Calculated properties

Task: estimate the PBEsol result for LaPtTe in #187.
Answer: E_f -1.16 eV/atom

Task: estimate the PET-OMat-S (machine-learned potential) result for NiCu4 in #87.
Answer: E_f 0.00 eV/atom